{"formula": "InGaZnO4 in a low-density amorphous state at 5.53 g/cm³", "case": "Zn atom (bonded to 5 O; 3.82 Å from the defect) at interstitial H (charge +1; as a hydroxyl; nearest metals Zn at 2.4 Å, Ga at 2.6 Å, Ga at 2.6 Å, In at 3.1 Å and Zn at 3.2 Å)", "xc": "HSE06 on r2SCAN geometries", "remark": "such values missed their lab check; a learned potential made the glass", "electric quadrupole interaction constant C_Q(⁶⁷Zn) [MHz]": -21.3}